Computed values

Compound & Symmetry & System & Theory & Remark & Result \\
\hline
In6Te3Se2S & - & sheet & r²SCAN+D3(BJ) & doubtful & ionization potential (IP) 5.85 eV \\
Ge$_2$Si & P3m1 & neutral germanium vacancy defect (next to 1 Ge and 3 Si), supercell of 24 atoms & DFT-PBE & doubtful & total spin moment m$_s$ of the cell 0.179 μ_B; largest local magnetic moment (spin contribution) 0.030 μ_B \\